NiMg6Ge2H6 (P-3m1, No. 164) by DFT (r2SCAN) (remark: the magnetic order is undecided) -> net magnetization 0.00 μB/atom